{"formula": "ordered Hf0.5Zr0.5O2", "sg": "#7", "case": "complex of magnesium at the hafnium position and tantalum at the hafnium position (MgHf–TaHf), polar orthorhombic phase, Hf and Zr in alternate (001) planes, charge -2, spin 1/2, about C1 symmetry, nucleus: O with 1 Ta at 2.01 Å and 2 Zr at 2.07 to 2.15 Å, 2.01 Å from the atom with the most spin", "xc": "HSE06", "¹⁷O A-tensor eigenvalue of smallest magnitude [MHz]": -2.14, "¹⁷O HFC principal value Aii (second largest in magnitude) [MHz]": 4.86, "principal component of A(¹⁷O) with the largest absolute value [MHz]": 6.57, "core-polarization contribution to the ¹⁷O isotropic hyperfine coupling constant [MHz]": 0.07}
{"formula": "gas-phase protolysis Cu(P(CH3)3)(acac) + CH3OH → Cu(P(CH3)3)(CH3O) + Hacac", "case": "Hacac: acetylacetone (enol), acac: acetylacetonate", "xc": "PBE0-D3(BJ)//ωB97X-D3(BJ)", "remark": "the same calculation in ωB97M-V missed its lab check on transition metals' reaction enthalpies", "heat of reaction ΔH at 298 K [kJ mol⁻¹]": 78.7}